Within RPBE on r²SCAN geometries, Cr replacing Al at the coherent twin interface with (111) twin plane in ScAl3 (Pm-3m) (remark: not checked against measurements) is found to have a segregation energy at the site closest to the fault plane (negative = bound) of -0.073 eV.
Within DFT-PBEsol, (1 1 -2 12)[1-100] STGB in hcp Ru (remark: the same calculation in r2SCAN missed its lab check) is found to have a grain boundary energy of 2.226 J/m2.